Computed values

With PBEsol on HSE06 geometries, we obtain for an Os-for-Ti substitution in rutile (titanium dioxide) (charge +1, spin 3/2, about D2h symmetry, nucleus: Ti with 6 O at 1.89 to 2.01 Å, 3.02 Å from the atom with the most spin, mean of 2 alike) (remark: hardly checked against measurements for such a metal) an isotropic part of the ⁴⁷Ti hyperfine tensor of -3.91 MHz and an A_dip(⁴⁷Ti) (A∥ = A_iso + 2A_dip) of -0.40 MHz.